Within harmonic transition-state theory on rev-vdW-DF2, the dissociation of adsorbed RhF₆ into adsorbed RhF₅ and F on H-precovered Rh(111) (9.9 H atoms per nm²) (slab area 1.01 × 10⁻¹⁴ cm² per cell) (remark: this method missed its lab check on clean surfaces' barriers; may be too fast, as any rise to the separated fragments isn't counted) is found to have a log10(k_f/s⁻¹) at 200 °C of 5.9, a log10(k_f/s⁻¹) at 300 °C of 7.1 and a log10(k_f/s⁻¹) at 400 °C of 8.0.

the reaction Ru(CH2CHCHCH2)(PhEt)* → Ru(cyclo[C(CHCH3)CHCHCHCHCH])(CH2CHCHCH2)* + H* on Ru(0001) precovered with 3.8 NH per nm² (1.59 nm² cell, PhEt: ethylbenzene) was studied in harmonic transition-state theory on optB88-vdW//rev-vdW-DF2 (remark: the same calculation in rev-vdW-DF2 missed its lab check on clean surfaces' barriers; a bond is so stretched that an adsorbate may be little more than its pieces; may be too fast, as any rise to the separated fragments isn't counted), where its log10(k_f/s⁻¹) at 200 °C equals 8.2, its log10(k_f/s⁻¹) at 300 °C equals 8.8 and its log10(k_f/s⁻¹) at 400 °C equals 9.3.